When Be2Hg2ZnS5 (space group I-4m2) (-3.6% uniaxial strain along [110], other dimensions held) is calculated with DD-PBE0, the theoretical band gap is 2.05 eV.
When tetragonal Hf6 Pd4 Ti1 Zr1 (space group I4mm, no. 107) is calculated with HSE03, the theoretical band gap is 0.00 eV.
When tetragonal Cu2 Li2 S4 Ti1 (space group I4̄2m, no. 121) is calculated with HISS, the theoretical band gap is 3.11 eV.
When Sc4As3S (space group Cmmm) is calculated with HSE, the theoretical band gap is 0.00 eV.
When orthorhombic Cs2 Pd2 Pt1 Se4 (space group Fmmm, no. 69) (+1.5% biaxial strain in the (010) plane, other dimensions held) is calculated with HSE, the theoretical band gap is 1.86 eV.
We ran HSE12s on tetragonal Ag1 I1 K2 O1 (space group P4/mmm, no. 123) and found that its theoretical band gap is 2.51 eV.
When CsCaP (space group P4/nmm) (-1% biaxial strain in the (001) plane) is calculated with HSE, the theoretical band gap is 2.45 eV.
When SnPtS2Se2 (space group P-3m1) (-2% biaxial strain in the (0001) plane) is calculated with rev-vdW-DF2 (remark: doubtful: the gap is so narrow that the bands may be crossed or inverted), the theoretical band gap is 0.02 eV.